First-principles data

Compound & Space group & System & Theory & Remark & Result \\
\hline
CH2CH2I adsorbed on Mo(110) precovered with 2.9 (CH3)3CN per nm² & - & 1.75 nm² cell & r²SCAN+rVV10//rev-vdW-DF2 & the same calculation in rev-vdW-DF2 missed its lab check on clean surfaces; an adsorbed state may be short-lived & formation energy E$_{f}$ with respect to gaseous CH$_{4}$, HI and H$_{2}$ 0.86 eV \\
Pt & Fm-3m & A step (close-packed, with a square microfacet) on the (111) surface, unreconstructed, one layer high, from the vicinal (112) surface with terraces 6.4 Å wide & GGA-PBEsol & such dipoles came out smaller than the few measured ones & step dipole moment per repeat unit (positive when it reduces the work function) 0.077 D \\